Computed values

We ran r²SCAN+rVV10 on a free-standing (-101) slab of monoclinic (P21/c) Hf<sub>0.5</sub>Zr<sub>0.5</sub>O<sub>2</sub> with 8 cation layers (cations ordered in alternating Hf and Zr planes, 3 HF per surface, in-plane cell area 35 Å²) (remark: not checked against measurements) and found that its average net cation charge from Bader analysis in cation layer 1 from the surface, mean of both surfaces is 2.72 e, its average net cation charge from Bader analysis in cation layer 2 from the surface, mean of both surfaces is 2.67 e, its average net cation charge from Bader analysis in cation layer 3 from the surface, mean of both surfaces is 2.66 e and its average net cation charge from Bader analysis in cation layer 4 from the surface, mean of both surfaces is 2.66 e.